As replacing Si (As_Si) (9-fold site) in Mg1 Rh6 Si4 [P-6m2] (sublattice concentration 1/12) was studied in PBEsol, where its DOS within ~0.4 eV of EF equals 0.375 states/eV per atom.